First-principles data

PBEsol+D3(BJ)-ATM gives a neutral N vacancy in rock-salt ZrN (space group Fm-3m) (32-atom cell) a density of states within about 0.4 eV of the Fermi level of 0.344 states/eV per atom.
DFT (PBE) predicts that a neutral N vacancy in MoN (space group P63/mmc) (32-atom cell) has a density of states within about 0.4 eV of the Fermi level of 0.447 states/eV per atom.
WC predicts that L10 PdAu (space group P4/mmm) (remark: doubtful) has a density of states within about 0.4 eV of the Fermi level of 0.731 states/eV per atom.
DFT (PBE) gives Vac_Ge[0] (site 5 of 5) in SnGe5 (space group P3m1) (supercell size: 24 atoms) a density of states within about 0.4 eV of the Fermi level of 0.253 states/eV per atom.